| Formula | Case | Functional | Remark | Binding energy E_b of the iridium 4f7/2 level with respect to the Fermi energy after calibration to one experimental line [eV] | Binding energy offset of the iridium 4f7/2 photoemission peak from the substrate's own peak [eV] | Ir 4f7/2 BE shift from the substrate line (initial-state part only) [eV] | Final-state (screening) contribution to the Ir 4f7/2 binding energy shift from the substrate line [eV] |
|---|---|---|---|---|---|---|---|
| uncovered (111) face of iridium | surface Ir atom (bonded to 9 Ir, and to S of the adsorbate; 0.1 Å above the adsorbate-free surface's top heavy atom) beside reacted H2S (split into S (on Ir) and 2 × H (on Ir)), at a coverage of 0.98/nm² | r2SCAN ΔSCF on r2SCAN+rVV10 geometries | other products may be lower | 60.62 | -0.19 | -0.28 | 0.09 |